formula & space group & theory & result \\
\hline
LaIr2Al2B & P4/mmm, #123 & PBEsol & elastic stiffness coefficient c33 231.3 GPa; elastic stiffness coefficient c44 80.49 GPa; direction-averaged Drude plasma frequency 3.562 eV; intraband plasma frequency ω_p (E ∥ ab) 3.713 eV; Drude plasma frequency for light polarized along c 3.238 eV; ⟨ρλ⟩ (orientational average) 17.02 10⁻¹⁶ Ω m² \\
LiAg4Br5 & I4/m & PBEsol & elastic stiffness coefficient c33 71.08 GPa; elastic stiffness coefficient c44 8.31 GPa; Poisson's ratio from the Hill-averaged bulk and shear moduli 0.386; polycrystalline longitudinal sound velocity 3.137 km/s; transverse wave speed c_T in a polycrystalline solid 1.353 km/s; Debye temperature derived from elastic moduli 161.2 K \\
TaMo8 & I4/mmm, #139 & PBEsol & elastic stiffness coefficient c33 494.9 GPa; elastic stiffness coefficient c44 110.7 GPa; Poisson's ratio from the Hill-averaged bulk and shear moduli 0.296; polycrystalline longitudinal sound velocity 6.298 km/s; transverse wave speed c_T in a polycrystalline solid 3.390 km/s; Debye temperature derived from elastic moduli 451.4 K \\
Pt3Zn2Sb & P-3m1, #164 & PBEsol & elastic stiffness coefficient c33 129.7 GPa; elastic stiffness coefficient c44 42.15 GPa; direction-averaged Drude plasma frequency 5.665 eV; intraband plasma frequency ω_p (E ∥ ab) 5.702 eV; Drude plasma frequency for light polarized along c 5.591 eV; ⟨ρλ⟩ (orientational average) 12.49 10⁻¹⁶ Ω m² \\
TiMo3Se2Te6 & P3m1, #156 & rVV10 & elastic stiffness coefficient c33 48.76 GPa; elastic stiffness coefficient c44 11.42 GPa; Poisson's ratio from the Hill-averaged bulk and shear moduli 0.265 \\
V2Os & P-3m1, #164 & PBEsol & elastic stiffness coefficient c33 450.5 GPa; elastic stiffness coefficient c44 148.7 GPa; Poisson's ratio from the Hill-averaged bulk and shear moduli 0.296; polycrystalline longitudinal sound velocity 6.133 km/s; transverse wave speed c_T in a polycrystalline solid 3.300 km/s; Debye temperature derived from elastic moduli 465.0 K \\
V2WB6 & R-3m, #166 & HSE06 & elastic stiffness coefficient c33 562.5 GPa; elastic stiffness coefficient c44 214.6 GPa; Poisson's ratio from the Hill-averaged bulk and shear moduli 0.208; polycrystalline longitudinal sound velocity 8.931 km/s; transverse wave speed c_T in a polycrystalline solid 5.421 km/s; Debye temperature derived from elastic moduli 891.6 K \\
CuNb2Sb3 & P-4m2, #115 & LDA & elastic stiffness coefficient c33 257.5 GPa; elastic stiffness coefficient c44 88.94 GPa; Poisson's ratio from the Hill-averaged bulk and shear moduli 0.251; polycrystalline longitudinal sound velocity 5.355 km/s; transverse wave speed c_T in a polycrystalline solid 3.088 km/s; Debye temperature derived from elastic moduli 383.2 K \\
ZrVCSi & P-3m1 & PBEsol & elastic stiffness coefficient c33 313.8 GPa; elastic stiffness coefficient c44 158.4 GPa; Poisson's ratio from the Hill-averaged bulk and shear moduli 0.236; polycrystalline longitudinal sound velocity 7.740 km/s; transverse wave speed c_T in a polycrystalline solid 4.551 km/s; Debye temperature derived from elastic moduli 632.4 K \\
Pd2NiSn4 & R-3m, #166 & PBEsol & elastic stiffness coefficient c33 177.1 GPa; elastic stiffness coefficient c44 51.98 GPa; Poisson's ratio from the Hill-averaged bulk and shear moduli 0.345; polycrystalline longitudinal sound velocity 4.215 km/s; transverse wave speed c_T in a polycrystalline solid 2.049 km/s; Debye temperature derived from elastic moduli 253.0 K \\
Ba2AuO2F & R-3m, #166 & HSE06 & elastic stiffness coefficient c33 48.88 GPa; elastic stiffness coefficient c44 11.94 GPa; Poisson's ratio from the Hill-averaged bulk and shear moduli 0.382; polycrystalline longitudinal sound velocity 3.129 km/s; transverse wave speed c_T in a polycrystalline solid 1.367 km/s; Debye temperature derived from elastic moduli 162.2 K \\
ScTiO & P4/nmm & rVV10 & elastic stiffness coefficient c33 200.1 GPa; elastic stiffness coefficient c44 99.37 GPa; Poisson's ratio from the Hill-averaged bulk and shear moduli 0.279; polycrystalline longitudinal sound velocity 7.485 km/s; transverse wave speed c_T in a polycrystalline solid 4.146 km/s; Debye temperature derived from elastic moduli 576.8 K \\
Y4SnN2S & P-6m2, #187 & PBEsol & elastic stiffness coefficient c33 216.2 GPa; elastic stiffness coefficient c44 75.54 GPa; Poisson's ratio from the Hill-averaged bulk and shear moduli 0.236; polycrystalline longitudinal sound velocity 5.940 km/s; transverse wave speed c_T in a polycrystalline solid 3.493 km/s; Debye temperature derived from elastic moduli 433.6 K \\
Ta2WSiC4 & P3m1, #156 & HSE06 & elastic stiffness coefficient c33 430.7 GPa; elastic stiffness coefficient c44 49.60 GPa; Poisson's ratio from the Hill-averaged bulk and shear moduli 0.362; polycrystalline longitudinal sound velocity 5.704 km/s; transverse wave speed c_T in a polycrystalline solid 2.656 km/s; Debye temperature derived from elastic moduli 381.2 K \\
NaYSeTe & R3m, #160 & PBEsol & elastic stiffness coefficient c33 51.76 GPa; elastic stiffness coefficient c44 20.96 GPa; Poisson's ratio from the Hill-averaged bulk and shear moduli 0.245; polycrystalline longitudinal sound velocity 3.759 km/s; transverse wave speed c_T in a polycrystalline solid 2.183 km/s; Debye temperature derived from elastic moduli 238.6 K \\
YHfPt4Ge2 & P-6m2 & PBEsol & elastic stiffness coefficient c33 272.6 GPa; elastic stiffness coefficient c44 69.82 GPa; Poisson's ratio from the Hill-averaged bulk and shear moduli 0.328; polycrystalline longitudinal sound velocity 4.312 km/s; transverse wave speed c_T in a polycrystalline solid 2.184 km/s; Debye temperature derived from elastic moduli 280.7 K \\
AsScSeTe2 & R-3m, #166 & rVV10 & elastic stiffness coefficient c33 42.74 GPa; elastic stiffness coefficient c44 15.39 GPa; Poisson's ratio from the Hill-averaged bulk and shear moduli 0.261 \\
Sc3HfSn2N2 & P3m1, #156 & PBEsol & elastic stiffness coefficient c33 239.0 GPa; elastic stiffness coefficient c44 81.84 GPa; Poisson's ratio from the Hill-averaged bulk and shear moduli 0.232; polycrystalline longitudinal sound velocity 5.707 km/s; transverse wave speed c_T in a polycrystalline solid 3.370 km/s; Debye temperature derived from elastic moduli 437.1 K \\
Ta2AgAl5 & P4/mmm, #123 & PBEsol & elastic stiffness coefficient c33 221.0 GPa; elastic stiffness coefficient c44 81.59 GPa; Poisson's ratio from the Hill-averaged bulk and shear moduli 0.269; polycrystalline longitudinal sound velocity 5.514 km/s; transverse wave speed c_T in a polycrystalline solid 3.100 km/s; Debye temperature derived from elastic moduli 406.5 K \\
Ti2W2N3 & I4/mmm, #139 & HSE06 & elastic stiffness coefficient c33 790.5 GPa; elastic stiffness coefficient c44 154.8 GPa; Poisson's ratio from the Hill-averaged bulk and shear moduli 0.247; polycrystalline longitudinal sound velocity 7.397 km/s; transverse wave speed c_T in a polycrystalline solid 4.287 km/s; Debye temperature derived from elastic moduli 646.8 K \\
Zr4GaSnC2 & P-6m2, #187 & HSE06 & elastic stiffness coefficient c33 259.1 GPa; elastic stiffness coefficient c44 100.9 GPa; Poisson's ratio from the Hill-averaged bulk and shear moduli 0.207; polycrystalline longitudinal sound velocity 6.335 km/s; transverse wave speed c_T in a polycrystalline solid 3.850 km/s; Debye temperature derived from elastic moduli 489.0 K \\
Ti3S & R-3c & PBEsol & elastic stiffness coefficient c33 162.6 GPa; elastic stiffness coefficient c44 17.84 GPa; Poisson's ratio from the Hill-averaged bulk and shear moduli 0.388; polycrystalline longitudinal sound velocity 6.176 km/s; transverse wave speed c_T in a polycrystalline solid 2.642 km/s; Debye temperature derived from elastic moduli 348.7 K \\
Cs2SCl4Br2 & I4/mmm, #139 & PBEsol & elastic stiffness coefficient c33 15.77 GPa; elastic stiffness coefficient c44 7.58 GPa; Poisson's ratio from the Hill-averaged bulk and shear moduli 0.260; polycrystalline longitudinal sound velocity 2.369 km/s; transverse wave speed c_T in a polycrystalline solid 1.350 km/s; Debye temperature derived from elastic moduli 143.1 K \\
ordered K2Te0.5Se0.5 & P4/mmm, #123 & vdW-DF-cx & elastic stiffness coefficient c33 28.96 GPa; elastic stiffness coefficient c44 6.55 GPa; Poisson's ratio from the Hill-averaged bulk and shear moduli 0.305; polycrystalline longitudinal sound velocity 3.302 km/s; transverse wave speed c_T in a polycrystalline solid 1.749 km/s; Debye temperature derived from elastic moduli 168.5 K \\